formula; space group; case; functional; result
CdZnSeS; Pmm2; 1 + 1 superlattice; PBE; "density 4.861 g/cm³; mean distance to the nearest neighbour 2.462 Å; lattice constant a 4.072 Å; lattice constant b 4.121 Å; lattice constant c 5.880 Å; mean distance from Se to its 4 nearest neighbours 2.567 Å"
monoclinic Ta2W2Se7S; Pm; superlattice, 2/2 stacking; PBE+D3(BJ); "density 8.958 g/cm³; mean distance to the nearest neighbour 2.530 Å; lattice constant a 5.781 Å; lattice constant b 3.337 Å; lattice constant c 25.26 Å; β of the conventional cell 90.01 °"
tetragonal AlZnFe2Co4; P4/mmm; superlattice, 2/2 stacking; PBEsol; "density 8.233 g/cm³; mean distance to the nearest neighbour 2.423 Å; lattice constant a 3.945 Å; lattice constant c 11.40 Å; mean distance from Al to its 8 nearest neighbours 2.425 Å; mean distance from Zn to its 8 nearest neighbours 2.442 Å"
HfZrTi2Si2Ge2; Pm; 1 + 1 superlattice; r2SCAN; "density 7.082 g/cm³; mean distance to the nearest neighbour 2.574 Å; lattice constant a 5.196 Å; lattice constant b 3.753 Å; lattice constant c 6.817 Å; β of the conventional cell 90.12 °"
trigonal ordered ZnSe0.5S0.5; P3m1; superlattice, 2/2 stacking; PBE; "density 4.590 g/cm³; mean distance to the nearest neighbour 2.399 Å; lattice constant a 3.951 Å; lattice constant c 12.94 Å; mean distance from S to its 4 nearest neighbours 2.388 Å; mean distance from Se to its 4 nearest neighbours 2.458 Å"